Formula	System	Functional	Remark	Quadrupole coupling C_Q of ¹⁷O [MHz]
low-density a-InGaZnO$_4$ model with ρ = 5.53 g·cm⁻³	O atom (bonded to 1 In and 2 Ga; to 2 In and 2 Ga without the defect; 3.96 Å from the defect) at interstitial H (charge -1; as H on metal; nearest metals Zn at 1.7 Å, Ga at 1.8 Å, Zn at 2.2 Å, Ga at 2.9 Å and Ga at 3.1 Å)	HSE06 on r2SCAN geometries	such values missed their lab check; a learned potential made the glass; usually not the lowest form at this charge	4.79